First-principles data

Q: What does HSE06+D3 give for α-KrF2 [I4/mmm] (remark: doubtful)?
A: The orientationally averaged effective hole mass (harmonic average) is 4.184 mₑ.

Task: estimate the PBEsol result for monoclinic BeHgZnCdS4 [Cm].
Answer: orientationally averaged effective hole mass (harmonic average) 0.335 mₑ

Q: What does PBEsol give for monoclinic Ba2Bi2O7 [C2/m] (remark: doubtful)?
A: The orientationally averaged effective hole mass (harmonic average) is 2.344 mₑ.

Q: What does LDA give for rhombohedral NbSeSH [R3m] (-4.5% uniaxial deformation along [11-20], cell otherwise fixed)?
A: The orientationally averaged effective hole mass (harmonic average) is 0.756 mₑ.

Task: estimate the AK13 result for tetragonal K2SrCdSb2 [P-4m2] (lattice fixed to that of Rb2SrCdSb2) (remark: doubtful).
Answer: orientationally averaged effective hole mass (harmonic average) 0.849 mₑ

Q: What does LDA give for monoclinic AlB3P3As [Cm]?
A: The orientationally averaged effective hole mass (harmonic average) is 0.343 mₑ.

Task: estimate the r²SCAN result for orthorhombic ordered Mg0.4Cd0.6Se0.8Te0.2 [Imm2] (remark: doubtful).
Answer: orientationally averaged effective hole mass (harmonic average) 0.417 mₑ

Task: estimate the r²SCAN result for trigonal Al2WO6 [P-31m].
Answer: orientationally averaged effective hole mass (harmonic average) 0.823 mₑ

Task: estimate the r²SCAN result for Ba2LaTaO6 [C2/m] (-1% uniaxial strain along [100]) (remark: doubtful).
Answer: orientationally averaged effective hole mass (harmonic average) 1.575 mₑ

Task: estimate the PBEsol result for chalcopyrite CuBS2 ((100) in-plane biaxial strain of -1.6%).
Answer: orientationally averaged effective hole mass (harmonic average) 0.600 mₑ, elastic strain energy 4.250 meV/atom and mean biaxial stress (tension positive) -2.980 GPa

Q: What does PBEsol give for LiBa2O6I [Fm-3m] (remark: doubtful)?
A: The orientationally averaged effective hole mass (harmonic average) is 1.523 mₑ.

Q: What does vdW-DF2 give for tetragonal AISe (AgInSe2) [P4_2/m]?
A: The orientationally averaged effective hole mass (harmonic average) is 1.248 mₑ.

Q: What does r²SCAN+D3(BJ) give for monoclinic C6FCl2N3O6 [C2] (pressurized to 1.5 GPa) (remark: doubtful)?
A: The orientationally averaged effective hole mass (harmonic average) is 3.891 mₑ.

Task: estimate the r²SCAN result for tetragonal ordered Sr0.5Ca0.5S2 [P4/nbm].
Answer: orientationally averaged effective hole mass (harmonic average) 0.492 mₑ and median of the optical transition energies 6.519 eV

Q: What does r²SCAN give for orthorhombic dibarium stannate (Ba2SnO4) [Fddd] (remark: doubtful)?
A: The orientationally averaged effective hole mass (harmonic average) is 2.025 mₑ.

Q: What does TASK give for ScAgSe2 [R-3m]?
A: The orientationally averaged effective hole mass (harmonic average) is 0.320 mₑ.

Q: What does LDA give for monoclinic In2AlBN4 [Pm]?
A: The orientationally averaged effective hole mass (harmonic average) is 0.392 mₑ.

Q: What does PBEsol give for rhombohedral lithium nitrate (LiNO3) [R-3c] (+0.5% [1-100] uniaxial strain) (remark: doubtful)?
A: The orientationally averaged effective hole mass (harmonic average) is 3.510 mₑ.

Task: estimate the N12 result for triclinic Sc2InB2N5 [P-1].
Answer: orientationally averaged effective hole mass (harmonic average) 0.846 mₑ

Task: estimate the PBEsol result for C10H8As3O6Nb [C2] (remark: doubtful).
Answer: orientationally averaged effective hole mass (harmonic average) 4.919 mₑ

Q: What does r²SCAN give for Ga6As5Sb [Pm]?
A: The orientationally averaged effective hole mass (harmonic average) is 0.093 mₑ and the median of the optical transition energies is 4.014 eV.

Task: estimate the rev-vdW-DF2 result for orthorhombic sulfurous anhydride (SO2) [Aea2] (-1% [010] uniaxial strain).
Answer: orientationally averaged effective hole mass (harmonic average) 1.930 mₑ, elastic strain energy 0.191 meV/atom and uniaxial stress σ (positive in tension) -0.161 GPa

Q: What does r²SCAN give for cubic Tl2SnF6 [Fm-3m] (remark: doubtful)?
A: The orientationally averaged effective hole mass (harmonic average) is 1.871 mₑ.

Q: What does HLE17 give for BaSnS3 [Cmcm] (remark: doubtful: the gap is so narrow that the bands may be inverted)?
A: The orientationally averaged effective hole mass (harmonic average) is 0.679 mₑ.

Q: What does MS2 give for TiMnIrGe [F-43m]?
A: The orientationally averaged effective hole mass (harmonic average) is 0.375 mₑ.

Task: estimate the r²SCAN result for cubic ordered ZnS0.25Te0.75 [P-43m].
Answer: orientationally averaged effective hole mass (harmonic average) 0.253 mₑ

Q: What does PBEsol give for orthorhombic Cd2PtO4 [Cmmm] (remark: doubtful: the gap is so narrow that the bands may be inverted)?
A: The orientationally averaged effective hole mass (harmonic average) is 0.999 mₑ.

Task: estimate the TPSS result for rhombohedral LiGeP [R3m].
Answer: orientationally averaged effective hole mass (harmonic average) 0.442 mₑ

Task: estimate the TASK result for monoclinic ordered Ba0.5Sr0.5O2 [C2/m] (pressurized to 12 GPa).
Answer: orientationally averaged effective hole mass (harmonic average) 2.571 mₑ

Q: What does r²SCAN give for tetragonal ordered Mg0.6Hg0.4S0.8Se0.2 [I-4m2]?
A: The orientationally averaged effective hole mass (harmonic average) is 0.506 mₑ.

Task: estimate the r²SCAN+D3(BJ) result for triclinic C8H12S4 [P-1].
Answer: orientationally averaged effective hole mass (harmonic average) 2.006 mₑ

Task: estimate the LDA result for AgNa2VSe4 [I-42m].
Answer: orientationally averaged effective hole mass (harmonic average) 0.684 mₑ